Calculated properties

- nantokite (CuCl), started as zinc blende: PBEsol ρ_calc 4.427 g/cm³, average nearest-neighbour interatomic distance 2.293 angstrom, lattice parameter a 5.296 angstrom, minimum distance from Cu to any other atom 2.293 angstrom; vs expt.: density 4.14 g/cm³ (cubic, 298 K), a = 5.406 Å (γ, cubic, 298 K)
- TaTiO4 [Cmmm]: PBE ρ_calc 7.082 g/cm³, average nearest-neighbour interatomic distance 2.017 angstrom, lattice parameter a 6.673 angstrom, b lattice parameter 6.811 angstrom, lattice parameter c 3.021 angstrom, mean bond length between the Ta site and its 6 nearest neighbours 2.024 angstrom